{"formula": "SnSi₂CGe₂", "sg": "Cm, No. 8", "case": "(001) biaxial strain, ε_∥ = +2.4%, ε_⊥ = 0", "xc": "PET-MAD-S 1.6 (machine-learned potential)", "energy relative to the unstrained cell [meV/atom]": 13.70, "mean in-plane stress, positive in tension [GPa]": 4.565}